{"compound": "B2 CoSi", "system": "(111)-plane biaxial strain: +1.2%", "method": "GGA-PBE", "net moment [μB/atom]": 0.31}
{"compound": "rhombohedral ReMnPt4Ga2", "space_group": "No. 166", "system": "at 1.5 gigapascals", "method": "GGA-PBEsol", "remark": "doubtful: the cell may not be fully relaxed", "net moment [μB/atom]": 0.59}
{"compound": "orthorhombic K2NiGe2O6", "space_group": "No. 20", "method": "PBE+U", "net moment [μB/atom]": 0.18}
{"compound": "tetragonal TiNiAl2", "space_group": "No. 139", "system": "uniaxially strained by +4.5% along [001], zero transverse strain", "method": "r²SCAN", "net moment [μB/atom]": 0.47}